an isolated TiO2(101) slab of 5 cation layers cleaved from bulk anatase (I41/amd) (bare surfaces) was studied in one-shot HSE06 on r2SCAN+rVV10 orbitals and geometries (remark: not checked against measurements; these methods wrongly put other TiO2 phases below rutile), where its relative energy with respect to the bulk rutile phase (P42/mnm) equals 50.7 meV per cation and its energy of the parent bulk crystal relative to bulk rutile (P42/mnm) equals -90.5 meV per cation.